DFT results

Q: What does r²SCAN give for a (11-20)-oriented Cu$_{2}$NiLa surface [No. 160] (t$_{film}$ = 6.2 Å)?
A: The avg. NN distance r$_{NN}$ is 2.440 Å, the film thickness measured between the outermost atomic centers is 4.467 Å and the min. internuclear distance is 2.352 Å.

Task: estimate the HSE06 result for Ge substituting for P in Mg3Pb3P2TeO14 [P321] (1 in 4) (remark: doubtful: a hybrid seldom loses a moment, so this one has probably kept a false state from its start).
Answer: computed largest spacing between adjacent energy levels near the Fermi level 4.562 eV, computed gap between the highest occupied and lowest unoccupied levels 0.000 eV, total magnetic moment per cell 0.000 μ_B and maximum local spin moment 0.000 μ_B
Experimentally, undoped Mg3Pb3P2TeO14 (trigonal, P321) has a band gap of 4.96 eV.